DFT results

When a Ga atom (with a share of the trapped electrons; neighbours O at 1.91, 1.92 and 1.98 Å; nearest metal Ga at 2.60 Å; 1.38 Å from the defect) at an O vacancy (charge 0; the missing O was bonded to 3 Ga; nearest metals Ga at 1.4 Å, Ga at 1.6 Å, Ga at 2.0 Å, Ga at 2.8 Å and Zn at 3.1 Å) in amorphous Ga-Zn oxide (Ga:Zn = 5:1) is calculated with r2SCAN (remark: such values missed their lab check; a learned potential made the glass), the ⁷¹Ga quadrupolar coupling constant C_Q is -16.1 MHz and the electric field gradient asymmetry parameter is 0.63. We ran HSE06 on r2SCAN geometries on a Ga atom (bonded to 4 O at 1.83 to 1.91 Å) (the lower in coupling of 2 such) in am-Ga₂O₃ (quenched, defect-free, sample ID 6) (remark: such values missed their lab check; a learned potential made the glass) and found that its ⁷¹Ga quadrupolar coupling constant C_Q is 24.9 MHz. When a Ga atom (bonded to 4 O at 1.82 to 1.88 Å) (the lower in coupling of 2 such) in amorphous InGaZnO_x (In/Ga/Zn molar ratio 1/4/1) (quenched, defect-free, sample ID 5) is calculated with r2SCAN (remark: such values missed their lab check; a learned potential made the glass), the ⁷¹Ga quadrupolar coupling constant C_Q is -8.6 MHz and the electric field gradient asymmetry parameter is 0.51. We ran HSE06 on r2SCAN geometries on a Ga atom (bonded to 4 O at 1.81 to 1.87 Å) in amorphous InGaZnO_x (In/Ga/Zn molar ratio 2/3/1) (quenched, defect-free, sample ID 8) (remark: such values missed their lab check; a learned potential made the glass) and found that its ⁷¹Ga quadrupolar coupling constant C_Q is -11.5 MHz. When a Ga atom (bonded to 4 O; 2.74 Å from the defect) at interstitial H (charge -1; as a hydroxyl; nearest metals Ga at 2.4 Å, In at 2.6 Å, Ga at 2.7 Å, Ga at 2.9 Å and Ga at 2.9 Å) in a-In-Ga-O (cation ratio In:Ga = 1:5) is calculated with r2SCAN (remark: such values missed their lab check; a learned potential made the glass; metals trap two of the electrons, and in HSE06 such forms are almost never as stable as charge +1), the ⁷¹Ga quadrupolar coupling constant C_Q is -13.8 MHz and the electric field gradient asymmetry parameter is 0.89. When a Ga atom (bonded to 4 O; 3.11 Å from the defect) at interstitial H (charge +1; as a hydroxyl; nearest metals Ga at 2.5 Å, In at 2.7 Å, Zn at 2.8 Å, Ga at 3.1 Å and In at 3.1 Å) in amorphous InGaZnO_x (In/Ga/Zn molar ratio 3/2/1) is calculated with r2SCAN (remark: such values missed their lab check; a learned potential made the glass; includes a lasting rearrangement of the glass), the ⁷¹Ga quadrupolar coupling constant C_Q is 19.7 MHz and the electric field gradient asymmetry parameter is 0.72. We ran HSE06 on r2SCAN geometries on a Ga atom (with a share of the trapped electrons; neighbours O at 1.78, 1.93 and 1.94 Å; nearest metal Ga at 2.39 Å; 2.5 Å from the defect) at an O vacancy holding one H (charge -1; as H on metal; the missing O was bonded to 3 Ga; nearest metals Ga at 1.9 Å, Ga at 2.2 Å, Ga at 2.5 Å, Ga at 2.5 Å and Ga at 2.9 Å) in a-In-Ga-O (cation ratio In:Ga = 1:2) (remark: such values missed their lab check; a learned potential made the glass; metals trap two of the electrons, and in HSE06 such forms are almost never as stable as charge +1; includes a lasting rearrangement of the glass) and found that its ⁷¹Ga quadrupolar coupling constant C_Q is -29.2 MHz and its electric field gradient asymmetry parameter is 0.09. We ran HSE06 on r2SCAN geometries on a Ga atom (bonded to 4 O; 3.82 Å from the defect) at an O vacancy (charge 0; the missing O was bonded to 2 Ga and 1 Zn; nearest metals Zn at 1.3 Å, Ga at 1.6 Å, Ga at 2.8 Å, Ga at 3.2 Å and Ga at 3.5 Å) in a-Ga-Zn-O (cation ratio Ga:Zn = 2:1) (remark: such values missed their lab check; a learned potential made the glass; includes a lasting rearrangement of the glass) and found that its ⁷¹Ga quadrupolar coupling constant C_Q is -13.2 MHz. We ran HSE06 on r2SCAN geometries on a Ga atom (bonded to 6 O; 3.31 Å from the defect) at interstitial H (charge -1; as a hydroxyl; nearest metals Ga at 2.4 Å, Zn at 2.4 Å, In at 2.5 Å, In at 2.8 Å and Ga at 3.3 Å) in amorphous InGaZnO₄ quenched at 3 K/ps (remark: such values missed their lab check; a learned potential made the glass; it may ionize in a larger cell; metals trap two of the electrons, and in HSE06 such forms are almost never as stable as charge +1; includes a lasting rearrangement of the glass) and found that its ⁷¹Ga quadrupolar coupling constant C_Q is 10.1 MHz. We ran LAK on r2SCAN geometries on a Ga atom (bonded to 4 O; 3.46 Å from the defect) at an O vacancy (charge 0; the missing O was bonded to 1 Ga and 3 Zn; nearest metals Zn at 1.4 Å, Zn at 1.8 Å, Zn at 2.1 Å, Ga at 2.2 Å and Ga at 3.5 Å) in a-Ga-Zn-O (cation ratio Ga:Zn = 1:1) (remark: such values missed their lab check; a learned potential made the glass) and found that its ⁷¹Ga quadrupolar coupling constant C_Q is 16.1 MHz. We ran LAK on r2SCAN geometries on a Ga atom (bonded to 4 O and 1 H; to 5 O without the defect; 1.77 Å from the defect) at an O vacancy holding one H (charge +1; as H on metal; the missing O was bonded to 1 In, 2 Ga and 1 Zn; nearest metals Ga at 1.8 Å, Zn at 1.8 Å, In at 2.2 Å, Ga at 2.9 Å and In at 3.7 Å) in amorphous InGaZnO_x (In/Ga/Zn molar ratio 2/1/1) (remark: such values missed their lab check; a learned potential made the glass) and found that its ⁷¹Ga quadrupolar coupling constant C_Q is 32.8 MHz. We ran r2SCAN on a Ga atom (neighbours O at 1.88, 1.91, 1.96 and 2.21 Å; H at 1.56 Å; nearest metal Ga at 2.79 Å; 1.56 Å from the defect) at interstitial H (charge -1; as H on metal; nearest metals Ga at 1.6 Å, In at 2.1 Å, Ga at 3.0 Å, Ga at 3.1 Å and Ga at 3.4 Å) in amorphous In-Ga oxide (In:Ga = 2:1) (remark: such values missed their lab check; a learned potential made the glass; usually not the lowest form at this charge) and found that its ⁷¹Ga quadrupolar coupling constant C_Q is 12.5 MHz and its electric field gradient asymmetry parameter is 0.69. We ran LAK on r2SCAN geometries on a Ga atom (bonded to 5 O; 3.47 Å from the defect) at an O vacancy (charge 0; the missing O was bonded to 1 Ga and 2 Zn; nearest metals Ga at 1.5 Å, Zn at 1.5 Å, Zn at 2.1 Å, Ga at 3.2 Å and Zn at 3.4 Å) in a-Ga-Zn-O (cation ratio Ga:Zn = 1:2) (remark: such values missed their lab check; a learned potential made the glass) and found that its ⁷¹Ga quadrupolar coupling constant C_Q is 26.3 MHz. We ran LAK on r2SCAN geometries on a Ga atom (bonded to 5 O; 2.38 Å from the defect) at interstitial H (charge +1; as a hydroxyl; nearest metals Ga at 2.4 Å, Zn at 2.6 Å, Ga at 2.7 Å, Ga at 3.3 Å and In at 3.4 Å) in amorphous InGaZnO_x (In/Ga/Zn molar ratio 1/2/1) (remark: such values missed their lab check; a learned potential made the glass) and found that its ⁷¹Ga quadrupolar coupling constant C_Q is -12.0 MHz. We ran HSE06 on r2SCAN geometries on a Ga atom (bonded to 4 O; 3.90 Å from the defect) at interstitial H (charge +1; as a hydroxyl; nearest metals In at 2.6 Å, Zn at 2.7 Å, In at 2.7 Å, Ga at 2.7 Å and In at 3.0 Å) in amorphous InGaZnO_x (In/Ga/Zn molar ratio 2/1/2) (remark: such values missed their lab check; a learned potential made the glass) and found that its ⁷¹Ga quadrupolar coupling constant C_Q is 15.0 MHz. When a Ga atom (bonded to 4 O; 3.67 Å from the defect) at an O vacancy (charge 0; the missing O was bonded to 2 Ga and 2 Zn; nearest metals Ga at 1.5 Å, Zn at 1.6 Å, Zn at 2.3 Å, Ga at 2.7 Å and Ga at 3.5 Å) in amorphous InGaZnO_x (In/Ga/Zn molar ratio 1/3/6) is calculated with LAK on r2SCAN geometries (remark: such values missed their lab check; a learned potential made the glass; the sign means little, as η is near 1), the ⁷¹Ga quadrupolar coupling constant C_Q is -16.4 MHz.